Computed values

HSE06 hybrid DFT run on WMoO6 [R3m], -1.5% biaxial strain in the (0001) plane finished: a = 5.308 angstrom, lattice parameter c = 13.54 angstrom, crystal density = 5.667 g cm⁻³, average distance from each atom to its closest neighbor = 1.761 angstrom, minimum distance from Mo to its nearest neighbors = 1.751 angstrom, first-shell Mo bond distance (max.) = 1.751 angstrom
r2SCAN+D3(BJ) run on Mo2VReS8 [Imm2], -2.4% biaxial strain in the (010) plane finished: a = 3.065 angstrom, unit cell dimension b = 24.80 angstrom, lattice parameter c = 5.319 angstrom, crystal density = 5.631 g cm⁻³, average distance from each atom to its closest neighbor = 2.354 angstrom, minimum distance from Re to its nearest neighbors = 2.353 angstrom